Within HSE06 ΔSCF on r2SCAN geometries, a defect pair of Y substituting for Hf and F substituting for O in ordered Hf<sub>0.5</sub>Zr<sub>0.5</sub>O<sub>2</sub> (#7) (polar orthorhombic phase, Hf and Zr in alternate (001) planes, charge 0, on the O site with 2 Hf at 2.04 to 2.13 Å and 1 Zr at 2.17 Å, atom: Y with 1 F at 2.20 Å and 6 O at 2.20 to 2.33 Å, part of the defect) (remark: such values missed their lab check, which had only other elements) is found to have an Y 3d XPS chemical shift vs. Y on the Hf site (q = -1) of 0.45 eV.